Compound  Symmetry  Method  Result
PaK₃Ge₂O₈  P3̄m1, #164  r2SCAN  mean Bader basin volume (K) 19.4 Å³; mean Bader basin volume (Pa) 15.4 Å³; mean Bader basin volume (Ge) 8.4 Å³; mean Bader basin volume (O) 17.1 Å³
ZnAu₄Mg₅  P4/mmm, #123  r2SCAN  mean Bader basin volume (Mg) 5.8 Å³; mean Bader basin volume (Au) 29.8 Å³; mean Bader basin volume (Zn) 26.5 Å³
Pd₃La₂Ca  P4/mmm, #123  r2SCAN  mean Bader basin volume (Ca) 14.4 Å³; mean Bader basin volume (La) 21.8 Å³; mean Bader basin volume (Pd) 28.3 Å³
KScW2O8  C2/c  r2SCAN  mean Bader basin volume (K) 17.3 Å³; mean Bader basin volume (Sc) 8.7 Å³; mean Bader basin volume (W) 9.0 Å³; mean Bader basin volume (O) 13.1 Å³